{"formula": "beta-Si3N4", "case": "C interstitial (C_i), charge -2, on the N site with 3 Si at 1.73 to 1.74 Å", "xc": "r2SCAN", "remark": "such values missed their lab check; the frozen core may make Si's shifts 10 to 20% too large", "initial-state Si 2p core-level shift ΔE_B with respect to the perfect crystal for the atom at 1.8 Å from the defect centre [eV]": -1.43, "initial-state Si 2p core-level shift ΔE_B with respect to the perfect crystal for the atom at 2.1 Å from the defect centre [eV]": -1.37, "average change in silicon 2p binding energy from its perfect-crystal value for 2 atoms 2.2 Å from the defect center (initial-state approximation) [eV]": -1.54, "initial-state Si 2p core-level shift ΔE_B with respect to the perfect crystal for the atom at 2.5 Å from the defect centre [eV]": -1.30, "initial-state Si 2p core-level shift ΔE_B with respect to the perfect crystal for the atom at 3.0 Å from the defect centre [eV]": -1.14}
{"formula": "Si", "case": "B–Li defect pair (B_Si–Li_i), charge 0", "xc": "r2SCAN", "remark": "such values missed their lab check; one k-point can split like atoms by about 0.3 eV; the frozen core may make Si's shifts 10 to 20% too large", "average change in silicon 2p binding energy from its perfect-crystal value for 2 atoms 5.3 Å from the defect center (initial-state approximation) [eV]": 0.13}
{"formula": "4H-SiC", "case": "B–F defect pair (B_Si–F_C), 4H polytype, charge 0, on the C site with 4 Si at 1.89 Å and the Si site with 4 C at 1.89 to 1.90 Å", "xc": "r2SCAN", "remark": "such values missed their lab check; the frozen core may make Si's shifts 10 to 20% too large", "initial-state Si 2p core-level shift ΔE_B with respect to the perfect crystal for the atom at 2.6 Å from the defect centre [eV]": 0.60, "average change in silicon 2p binding energy from its perfect-crystal value for 3 atoms 2.8 Å from the defect center (initial-state approximation) [eV]": 0.04, "initial-state Si 2p core-level shift ΔE_B with respect to the perfect crystal for the atom at 3.3 Å from the defect centre [eV]": 0.14, "average change in silicon 2p binding energy from its perfect-crystal value for 2 atoms 3.5 Å from the defect center (initial-state approximation) [eV]": -0.04, "average change in silicon 2p binding energy from its perfect-crystal value for 2 atoms 3.7 Å from the defect center (initial-state approximation) [eV]": -0.03, "initial-state Si 2p core-level shift ΔE_B with respect to the perfect crystal for the atom at 5.5 Å from the defect centre [eV]": 0.16}
{"formula": "α-quartz SiO2", "case": "S–F defect pair (S_O–F_i), charge -1", "xc": "r2SCAN", "remark": "such values missed their lab check; the frozen core may make Si's shifts 10 to 20% too large", "initial-state Si 2p core-level shift ΔE_B with respect to the perfect crystal for the atom at 4.6 Å from the defect centre [eV]": -0.66}
{"formula": "Si2N2O", "sg": "Cmc2_1", "case": "O–vacancy defect pair (O_N–v_Si), charge -1", "xc": "r2SCAN", "remark": "such values missed their lab check; the frozen core may make Si's shifts 10 to 20% too large", "initial-state Si 2p core-level shift ΔE_B with respect to the perfect crystal for the atom at 1.2 Å from the defect centre [eV]": -0.17, "initial-state Si 2p core-level shift ΔE_B with respect to the perfect crystal for the atom at 2.8 Å from the defect centre [eV]": -1.60, "initial-state Si 2p core-level shift ΔE_B with respect to the perfect crystal for the atom at 3.4 Å from the defect centre [eV]": -0.22, "initial-state Si 2p core-level shift ΔE_B with respect to the perfect crystal for the atom at 3.6 Å from the defect centre [eV]": -0.35, "initial-state Si 2p core-level shift ΔE_B with respect to the perfect crystal for the atom at 4.4 Å from the defect centre [eV]": -1.05, "initial-state Si 2p core-level shift ΔE_B with respect to the perfect crystal for the atom at 4.7 Å from the defect centre [eV]": -0.13}